[DFT-PBE] 4H-silicon carbide (P63mc), (10-10)-oriented surface, 5.4 Å film, hydrogen-capped: film thickness t between the outermost non-hydrogen atom centers = 4.434 Å, shortest distance between non-H atoms = 1.883 Å